Calculated properties

[transition-state theory on optB88-vdW//r2SCAN+rVV10] methylated a-SiO2 representing SiOCH, with surface densities of 2.8 nm⁻² for Si-CH3 and 1.4 nm⁻² for OH, reaction CHO2* + H2 → HCOOH + H* at a full inhibitor layer of HCOOH (bound by HCOOH + OH* → CHO2* + H2O; 1.4 per nm²), surface cell area 1.45 nm², p = 10 Pa (remark: r2SCAN+rVV10 missed its lab check on layers' densities and losses; one patch of a glass that a learned potential made; the loss may only thin the layer; the slab may have a lower form): lg(r_net / s⁻¹) per site, competing pathways excluded, T = 150 °C = -19.7, lg(r_net / s⁻¹) per site, competing pathways excluded, T = 250 °C = -15.6, lg(r_net / s⁻¹) per site, competing pathways excluded, T = 350 °C = -12.8, lg(r_net / s⁻¹) per site, competing pathways excluded, T = 450 °C = -10.7